DFT results

compound  symmetry  case  method  remark  result  experiment
MnFeTi2O6  R3  -  GGA-PBEsol  -  total magnetic moment per atom 0.10 μB per atom  -
ordered WS₁.₅Se₀.₅  -  freestanding sheet  HSE  -  calculated minimum vertical band gap 2.262 eV  -
TiSnS₄  I4̄  -  DFT-LDA  -  softest optical mode frequency at q = 0 (negative if unstable) 74.48 cm-1  -
MgCdTe2  P-4m2  -  GGA-PBEsol  -  calculated minimum vertical band gap 1.423 eV  -
Nb₅MoC₃B₃  P3m1  pressure: 5 GPa  PW91  -  density of states within about 0.4 eV of the Fermi energy 0.434 states/eV per atom  -
IrRu3O8  Cmmm  -  GFN1-xTB (tight binding)  without LO-TO splitting  maximum zone-center phonon frequency (no LO-TO splitting) 562 cm-1  -
lonsdaleite-type tin  -  -  MACE-MPA-0 (machine-learned potential)  -  Voigt–Reuss–Hill shear modulus 15.97 GPa; Young's modulus (Voigt–Reuss–Hill average) 42.14 GPa; elastic modulus C11 54.27 GPa; elastic modulus C12 30.83 GPa; elastic modulus C13 24.35 GPa; elastic modulus C33 86.87 GPa  Sn (I41/amd): shear modulus = 19 GPa (single crystal), Young's modulus = 55 GPa (polycrystal, rolled)
Zr₆CN₅  C2/m  -  GGA-PBE  -  density of states within about 0.4 eV of the Fermi energy 0.282 states/eV per atom  -